Bi_Ti substitutional defect in amorphous Ti38B25N37, averaged over the different sites; r²SCAN (remark: not checked against measurements; a learned potential made the glass); E_sub (vs. bulk Bi and bulk Ti) 5.95 eV
CH3CH(CH3)OH on MeCp-covered Ir(111) (MeCp coverage 1.9 nm⁻²), surface cell area 1.61 nm²; r²SCAN+rVV10//rev-vdW-DF2 (remark: the same calculation in rev-vdW-DF2 missed its lab check on clean surfaces; the clean surface's cell may differ in width; it binds differently on the clean surface); ΔE_ads relative to the clean surface (positive = weaker adsorption) 0.34 eV